{"formula": "(111) MgO/ZnO superlattice in the rock-salt structure", "case": "repeating sequence of 3 then 1 cation planes, unstressed cell", "xc": "DFT (LDA)", "remark": "not checked against measurements", "ΔE vs. 0.75 rocksalt MgO + 0.25 wurtzite ZnO [meV per formula unit]": 51.5}